DFT results

DFT-r2SCAN gives the (101) surface of Sr3Mg2CdZn3Sb6 [Cm] a surface energy of 0.37 J/m².
DFT-r2SCAN gives the (20-1) sodium cyanamide surface [C2/m] a surface energy of 0.37 J/m².
DFT-r2SCAN predicts that the (100) scandium niobate surface [I-4m2] has a surface energy of 0.91 J/m².
DFT-r2SCAN predicts that the (102) La2AlO4 surface [I4/mmm] has a surface energy of 1.16 J/m².
DFT-r2SCAN predicts that the (101) surface of TiPdPb [Fmm2] (remark: may be polar) has a surface energy of 1.34 J/m².
r2SCAN+rVV10 gives the (130) HfSn2Se4 surface [Pbam] a surface energy of 0.23 J/m².
DFT-r2SCAN gives the (20-1) Ga2Al3O8 surface [C2/m] a surface energy of 1.08 J/m².
DFT-r2SCAN predicts that the (301) surface of tetragonal GeP [I4mm] has a surface energy of 0.34 J/m².
DFT-r2SCAN gives the (101) SrCu2Si2 surface [I4/mmm] a surface energy of 1.14 J/m².
DFT-r2SCAN predicts that the (101) Ge2As3P surface [Pmm2] (remark: may be polar) has a surface energy of 0.38 J/m².
r2SCAN+rVV10 predicts that the (110) MgBeTe2 surface [I-42d] has a surface energy of 0.49 J/m².
DFT-r2SCAN predicts that the (03-32) surface of Ti2SnO6 [P321] has a surface energy of 1.25 J/m².